Computed values

* Sc-Cu-Al compound Sc<sub>2</sub>CuAl in Amm2: PET-OMAD-S (machine-learned potential) heat of formation -0.30 eV atom⁻¹
* L12 CrPt3 in Pm-3m, -1.5% biaxial strain in the (001) plane: DFT-PBEsol density of states within about 0.2 eV of the Fermi energy 1.155 states/eV per atom, near-E<sub>F</sub> spin polarization 58.23 %, maximum atom-resolved spin moment 2.647 μB, energy difference ΔE with respect to the unstrained lattice 8.135 meV/atom, avg. in-plane stress (+ = tension) -6.286 GPa; vs measured: unstrained CrPt3 (Pm-3m): ordered moment 2.22 μB (for Cr, 300 K, ordered alloy)
* Mg-La-Cu compound MgLa<sub>4</sub>Cu in P4/mmm: PET-MAD-S 1.6 (machine-learned potential) (remark: doubtful: it relaxed to a cell whose proportions differ from the given one's by over 8%) bulk elastic modulus 31 GPa
* Cu-Ir compound Cu<sub>2</sub>Ir in Cmcm: DFT-HSE06 density of states within about 0.2 eV of the Fermi energy 0.531 states/eV per atom